Computed values

| formula | symmetry | method | remark | enthalpy of mixing ΔH_mix from the P63mc end members MgSe and CaSe [meV/atom] |
|---|---|---|---|---|
| CaMg5Se6 | P31m | GGA-PBEsol | doubtful: the cell and its end members may not have kept one structure | 31.75 |